Simulation summary

1. Pca2₁ Hf0.5Zr0.5O2:N (3.12% anion-site substitution, 1.56% of O sites vacant for charge compensation), (111)-oriented film at -2% epitaxial strain, biaxial, one Hf16Zr16O61N2 special quasirandom structure, uniform switching through the t-phase: PBEsol (remark: not checked against measurements; the tetragonal structure is distorted) ΔE_sw (switching barrier) 44.7 meV per formula unit, energy of the polarization-reversed state with respect to the starting state, for a fixed dopant arrangement 25.1 meV per formula unit, P_s = ΔP/2 along the c axis 52.7 μC/cm2
2. Al0.67Sc0.33N (wurtzite), Ca content 8.33% and Ti content 8.33% of cation sites, zero pressure, single Al24Sc16Ti4Ca4N48 SQS realization, lowest switching path found with all atoms free to move independently, 48 f.u.: r²SCAN+rVV10 (remark: not checked against measurements) ΔE_sw (switching barrier) 47.9 meV per formula unit
3. wurtzite Al0.75Sc0.25N with Zn on 4.17% of the cation sites and Hf on 4.17% of the cation sites, stress-free, one quasi-random Al32Sc12Hf2Zn2N48 cell, lowest unconstrained path found for polarization reversal in 48 formula units: r2SCAN (remark: not checked against measurements) ΔE_sw (switching barrier) 66.4 meV per formula unit
4. polar o-HfO2 (Pca21) with 12.5% La on the cation sublattice in adjacent-site clusters and 3.12% compensating vacancies on the O sublattice, Hf28La4O62 cell relaxed to zero stress, spatially uniform P reversal passing through the tetragonal configuration: r²SCAN+rVV10 (remark: not checked against measurements; the polar phase is strongly distorted) ΔE_sw (switching barrier) 16.5 meV per formula unit, energy of the polarization-reversed state with respect to the starting state, for a fixed dopant arrangement 0.2 meV per formula unit, P_s = ΔP/2 along the c axis 38.9 μC/cm2
5. polar orthorhombic (Pca21) Hf0.5Zr0.5O2 with Sc on 12.5% of the cation sites and compensating vacancies on 3.12% of the O sites, -2% biaxially strained (001) film, disorder represented by a single Hf14Zr14Sc4O62 SQS, concerted polarization flip, polar and spacer layers exchanging roles: r²SCAN+rVV10 (remark: not checked against measurements; the polar phase is strongly distorted) ΔE_sw (switching barrier) 45.3 meV per formula unit, energy of the polarization-reversed state with respect to the starting state, for a fixed dopant arrangement 40.3 meV per formula unit, P_s = ΔP/2 along the c axis 41.9 μC/cm2
6. HfO2 (orthorhombic, Pca21, polar) with 3.12% of the anions replaced by S, Hf32O62S2 cell at zero stress, coherent polarization reversal in which polar layers become spacers and vice versa: PBEsol (remark: not checked against measurements) ΔE_sw (switching barrier) 90.7 meV per formula unit, energy of the polarization-reversed state with respect to the starting state, for a fixed dopant arrangement 36.0 meV per formula unit, P_s = ΔP/2 along the c axis 55.2 μC/cm2
7. polar orthorhombic (Pca21) Hf0.25Zr0.75O2 with Y on 12.5% of the cation sites and compensating vacancies on 3.12% of the O sites, unstressed, one Zr21Hf7Y4O62 SQS, uniform polarization inversion, polar → tetragonal → reversed polar: r2SCAN (remark: not checked against measurements; a more distorted form of the stress-free polar phase is lower) ΔE_sw (switching barrier) 21.9 meV per formula unit, energy of the polarization-reversed state with respect to the starting state, for a fixed dopant arrangement -7.3 meV per formula unit, P_s = ΔP/2 along the c axis 38.0 μC/cm2
8. GaN (wurtzite), Mg content 16.7% and Ti content 16.7% of cation sites, (0001)-oriented film at +2% biaxial strain, single Ga32Mg8Ti8N48 special quasirandom structure, lowest unconstrained polarization-switching path found for 48 formula units: r2SCAN (remark: not checked against measurements) ΔE_sw (switching barrier) 72.6 meV per formula unit
9. GaN (wurtzite), Zn content 4.17% and Sn content 4.17% of cation sites, zero stress, single Ga44Zn2Sn2N48 SQS, homogeneous polarization switching via the nonpolar h-BN-like phase: r2SCAN (remark: not checked against measurements) ΔE_sw (switching barrier) 467.5 meV per formula unit, energy of the polarization-reversed state with respect to the starting state, for a fixed dopant arrangement 1.2 meV per formula unit, P_s = ΔP/2 along the c axis 132.0 μC/cm2
10. polar orthorhombic (Pca21) ZrO2 with Se on 1.56% of the anion sites, stress-free, Zr32O63Se cell, uniform polarization reversal with oxygen crossing the cation planes, through Pbcm: PBEsol (remark: not checked against measurements) ΔE_sw (switching barrier) 114.0 meV per formula unit, energy of the polarization-reversed state with respect to the starting state, for a fixed dopant arrangement 0.1 meV per formula unit, P_s = ΔP/2 along the c axis 62.9 μC/cm2
11. polar orthorhombic (Pca21) ZrO2 with Ba on 6.25% of the cation sites and W on 6.25% of the cation sites, stress-free, one quasi-random Zr28Ba2W2O64 cell, lowest unconstrained path found for polarization reversal in 32 formula units: PBEsol (remark: not checked against measurements; its saddle is one of uniform reversal) ΔE_sw (switching barrier) 2.5 meV per formula unit
12. polar orthorhombic (Pca21) ZrO2 with In on 6.25% of the cation sites and compensating vacancies on 1.56% of the O sites, (001)-oriented film at 0% epitaxial strain, biaxial, one Zr30In2O63 special quasirandom structure, uniform switching through the t-phase: HSE06 on r²SCAN+rVV10 geometries (remark: not checked against measurements) ΔE_sw (switching barrier) 31.9 meV per formula unit